Simulation summary

* unpassivated a-HfO2 slab without adsorbates, reaction [C4H9S]* + Ru(tmm)(CO)3 → [C4H9S]Ru(tmm)(CO)2* + CO (Ru(tmm)(CO)3 = tricarbonyl(trimethylenemethane)ruthenium) at a full inhibitor layer of butanethiol (bound by BuSH → C4H9S* + H*; 0.8 per nm²), 1.19 nm² supercell, gas pressure 10 Pa: transition-state theory on optB88-vdW//r²SCAN+rVV10 (remark: not checked against measurements; an unconfirmed saddle; one patch of a glass that a learned potential made; with estimated vibrations) Arrhenius activation energy of the surface reaction starting from the adsorbed state at 250 °C 1.71 eV, log10(k/s⁻¹) from the adsorbed state at 250 °C -3.4, log kb (base 10, backward reaction, s⁻¹) at 250 °C 4.0, log10 of the reaction probability at 250 °C -9.1